{"compound": "CpZr(NMe2)3 adsorbed on clean Al(111)", "system": "non-dissociative adsorption, θ = 0.91 nm⁻²", "method": "vdW-DF2", "remark": "the slab relaxes otherwise than in r2SCAN+rVV10; partly dissociated, with a bond stretched by over 18%", "shortest bond from adsorbate N to surface Al [Å]": 1.95}
{"compound": "NH on Al-terminated D0₂₃-ZrAl3(110)", "method": "rev-vdW-DF2", "shortest N–Al bond length between adsorbate and surface [Å]": 1.87, "shortest N–Zr bond length between adsorbate and surface [Å]": 2.43, "N–H bond length in the adsorbate [Å]": 1.02}